Computed values

r²SCAN+rVV10 run on tetragonal Nb5Se4(100) deposited on cubic BeTe(110) (remark: this method failed a lab check: work of separation) finished: interface separation energy = 0.191 J/m^2
r²SCAN+rVV10 run on orthorhombic YF3(010) deposited on cubic SrSe(100) finished: interface separation energy = 0.519 J/m^2, shortest interatomic distance across the interface = 2.47 angstrom, interface dipole Δ = 0.106 eV
r²SCAN+rVV10 run on orthorhombic Nb2B3(010) deposited on rhombohedral KLaO2(10-11), fit 2 (remark: this method failed a lab check: work of separation) finished: interface separation energy = 1.33 J/m^2
r²SCAN+rVV10 run on rhombohedral BaGeF6(11-20) deposited on rhombohedral Al2O3(0001) finished: interface separation energy = 0.869 J/m^2, shortest interatomic distance across the interface = 1.79 angstrom, interface dipole Δ = 1.26 eV
r²SCAN+rVV10 run on Fm-3m NaCl(100) on Pnma GeSe(001), fit 3 finished: interface separation energy = 0.135 J/m^2, shortest interatomic distance across the interface = 3.16 angstrom, interface dipole Δ = -0.104 eV
r²SCAN+rVV10 run on rhombohedral GeSb2Te4(0001) deposited on tetragonal Zr3GeO8(001) finished: interface separation energy = 0.342 J/m^2, shortest interatomic distance across the interface = 3.25 angstrom, interface dipole Δ = -0.200 eV
r²SCAN+rVV10 run on I4/mcm W2B(101) on Cmcm NbB(111) finished: interface separation energy = 6.56 J/m^2, shortest interatomic distance across the interface = 2.28 angstrom, contact potential difference = 0.142 eV
r²SCAN+rVV10 run on P4/nmm LaOCl(001) on I4/mcm Ba3TiS5(001) finished: interface separation energy = 0.682 J/m^2, shortest interatomic distance across the interface = 2.83 angstrom, interface dipole Δ = -0.184 eV
r²SCAN+rVV10 run on P-6m2 MoC(11-20) on P63mc GaN(11-20) (remark: this method failed a lab check: work of separation) finished: interface separation energy = 2.67 J/m^2
r²SCAN+rVV10 run on monoclinic ZrO2(110) deposited on tetragonal GeO2(100) finished: interface separation energy = 0.953 J/m^2, shortest interatomic distance across the interface = 1.82 angstrom, interface dipole Δ = -1.88 eV
r²SCAN+rVV10 run on Pnma YAlO3(100) on Pnma ScAlO3(001) finished: interface separation energy = 3.52 J/m^2, shortest interatomic distance across the interface = 1.87 angstrom, interface dipole Δ = -0.186 eV
r²SCAN+rVV10 run on P-3m1 MgCl2(0001) on Pna21 ZnSiN2(100) finished: interface separation energy = 0.288 J/m^2, shortest interatomic distance across the interface = 3.21 angstrom, interface dipole Δ = -0.197 eV
r²SCAN+rVV10 run on orthorhombic PdGe(111) deposited on cubic HfN(100) finished: interface separation energy = 2.27 J/m^2, shortest interatomic distance across the interface = 2.15 angstrom, contact potential difference = 2.35 eV
r²SCAN+rVV10 run on cubic NaCl(100) deposited on cubic Na2S(111) finished: interface separation energy = 0.335 J/m^2, shortest interatomic distance across the interface = 2.69 angstrom, interface dipole Δ = 0.356 eV
r²SCAN+rVV10 run on orthorhombic TiSi(001) deposited on monoclinic In2Si2O7(110) (remark: this method failed a lab check: work of separation) finished: interface separation energy = 1.80 J/m^2
r²SCAN+rVV10 run on hexagonal Sr(10-11) deposited on TaN(10-10) (P-62m) finished: interface separation energy = 2.39 J/m^2, shortest interatomic distance across the interface = 2.40 angstrom, contact potential difference = -1.23 eV